Calculated properties

compound, symmetry, method, net spin moment [μ_B/atom]
cubic copper molybdenum telluride Cu3MoTe4, "P-43m, cubic", r²SCAN+rVV10, 0.12
B2 neptunium arsenide, -, r²SCAN, 2.00